DFT results

[r2SCAN+rVV10//rev-vdW-DF2] loss of one I atom from adsorbed SiCl₂I to the surface, forming SiCl₂* and I*, on Si-terminated MoSi₂(112) in the tetragonal phase (remark: the same calculation in rev-vdW-DF2 missed its lab check): Ea from the adsorbed reactant = 0.20 eV
[RPBE//rev-vdW-DF2] elementary step SiH₂* → SiH* + H* on the Ni-terminated (100) surface of δ-Ni₂Si (axes b < a < c) (remark: the surface itself rearranges): Ea from the adsorbed reactant = 0.30 eV
[rev-vdW-DF2] decomposition of the SiH adsorbate to H and Si adatoms on silicon-terminated tetragonal WSi₂(112) (remark: this method missed its lab check): Ea from the adsorbed reactant = 0.31 eV
[RPBE//rev-vdW-DF2] CH₃Cl(a) → CH₃(a) + Cl(a) on the W(110) facet (remark: a structure isn't fully relaxed): Ea from the adsorbed reactant = 0.44 eV, transition-state energy referenced to the vapor-phase reactant = 0.37 eV
[rev-vdW-DF2] CH₃* → CH₂* + H* on the Sc/Si-terminated ScSi(010) surface (lattice constants c < a < b) (remark: this method missed its lab check; the program warned about an electronic state): Ea from the adsorbed reactant = 1.61 eV
[r2SCAN+rVV10//rev-vdW-DF2] reaction IrO(cod)* → Ir(cod)* + O* on Ir(111), cod: 1,5-cyclooctadiene (remark: the same calculation in rev-vdW-DF2 missed its lab check): Ea from the adsorbed reactant = 0.10 eV
[RPBE//rev-vdW-DF2] decomposition of adsorbed BHN(C(CH₃)(NCH₃))(CH₃) to adsorbed N,N'-dimethylacetamidinate and adsorbed BH over Ru(10-15), Me-amd: N,N'-dimethylacetamidinate (remark: a bond is so stretched that an adsorbate may be little more than its pieces; the barrier may be far too high, as the path may not begin at the reactant's lowest pose): Ea from the adsorbed reactant = 0.68 eV
[optB88-vdW//rev-vdW-DF2] reaction Ni(Cp)* → Ni(cyclo[CCHCHCHCH])* + H* on Al/Ni-terminated NiAl(110) (remark: the same calculation in rev-vdW-DF2 missed its lab check): Ea from the adsorbed reactant = 1.97 eV
[RPBE//rev-vdW-DF2] elementary step RhO(CHD)* → RhO* + CHD* over Rh(111), chd: 1,3-cyclohexadiene (remark: DFT didn't follow the whole path): Ea from the adsorbed reactant = 1.25 eV
[rev-vdW-DF2] reaction MoH2Cp2* → MoH2(cyclo[CCHCHCHCH])(Cp)* + H* on Mo/N-terminated β-Mo2N(001) (remark: this method missed its lab check; it probably has a faster way to split): Ea from the adsorbed reactant = 0.48 eV, transition-state energy referenced to the vapor-phase reactant = -3.41 eV
[RPBE//rev-vdW-DF2] the reaction cyclo[CH2CH2CHCHCH]* → CpH* + H* on Pt(111): Ea from the adsorbed reactant = 0.89 eV
[r2SCAN+rVV10//rev-vdW-DF2] C₂H₅* dissociation to CH₃* and CH₂* on the mixed Ni/Si termination of NiSi(010) (b < a < c setting) (remark: the same calculation in rev-vdW-DF2 missed its lab check): Ea from the adsorbed reactant = 2.24 eV
[r2SCAN+rVV10//rev-vdW-DF2] CH₃I(ads) → CH₃(ads) + I(ads) on Si-terminated PtSi(011) (axes b < a < c) (remark: the same calculation in rev-vdW-DF2 missed its lab check): Ea from the adsorbed reactant = 0.45 eV, transition-state energy referenced to the vapor-phase reactant = -0.21 eV
[rev-vdW-DF2] CH₃C(CH₂)O(a) → CH₃C(CH)O(a) + H(a) on the Cu(111) facet (remark: this method missed its lab check): Ea from the adsorbed reactant = 1.10 eV
[rev-vdW-DF2] Cp(ads) → cyclo[CCHCHCHCH](ads) + H(ads) on the Co(0001) surface (remark: this method missed its lab check): Ea from the adsorbed reactant = 1.12 eV
[RPBE//rev-vdW-DF2] reaction Al(CH3CH(CH2)CH3)3I* → Al(CH3CH(CH2)CH3)2I* + CH3CH(CH2)CH3* on Al-terminated γ-TiAl(110): Ea from the adsorbed reactant = 0.58 eV
[r2SCAN+rVV10//rev-vdW-DF2] CH₂NCH₂(a) → CH₂NCH(a) + H(a) on CoAl(110)-Al/Co (remark: the same calculation in rev-vdW-DF2 missed its lab check; the slab's lower magnetic state isn't used): Ea from the adsorbed reactant = 0.43 eV
[r2SCAN+rVV10//rev-vdW-DF2] reaction Al(CH3)* → Al* + CH3* on Al-terminated θ-CuAl2(001) (remark: the same calculation in rev-vdW-DF2 missed its lab check): Ea from the adsorbed reactant = 0.44 eV
[rev-vdW-DF2] the reaction Ta(cyclo[CCHCHCHCH])* → Ta* + cyclo[CCHCHCHCH]* on N-terminated ε-TaN(10-11) (remark: this method missed its lab check; a much lower path may exist): Ea from the adsorbed reactant = 2.51 eV
[optB88-vdW//rev-vdW-DF2] elementary step SiH₂Cl₂* + * → SiH₂Cl* + Cl* on C54-TiSi₂(111) with Si termination (remark: the same calculation in rev-vdW-DF2 missed its lab check; only an estimate, as no saddle converged): Ea from the adsorbed reactant = 0.17 eV, transition-state energy referenced to the vapor-phase reactant = -0.25 eV
[optB88-vdW//rev-vdW-DF2] elementary step *SiCl₃N(C(CH₃)(NCH(CH₃)₂))(CH(CH₃)₂) → *iPr-amd + *SiCl₃ on CoSi(100) (Co/Si-terminated), iPr-amd: N,N'-diisopropylacetamidinate (remark: the same calculation in rev-vdW-DF2 missed its lab check; a lower, chelated state may have been missed; only an estimate, as no saddle converged; further bonds break past the saddle): Ea from the adsorbed reactant = 0.86 eV
[RPBE//rev-vdW-DF2] CH₂N(a) → CH₂(a) + N(a) on IrAl(110)-Al/Ir: Ea from the adsorbed reactant = 2.10 eV
[rev-vdW-DF2] SiF₂N(CH₃)₂(ads) → SiFN(CH₃)₂(ads) + F(ads) on Si-terminated Mo₃Si(110) (remark: this method missed its lab check): Ea from the adsorbed reactant = 0.74 eV
[optB88-vdW//rev-vdW-DF2] H elimination from adsorbed cyclo[CH(SiH)CHCHCHCH] to adsorbed cyclo[CH(Si)CHCHCHCH] plus adsorbed H on the Si-terminated TaSi₂(10-12) surface (remark: the same calculation in rev-vdW-DF2 missed its lab check): Ea from the adsorbed reactant = 0.04 eV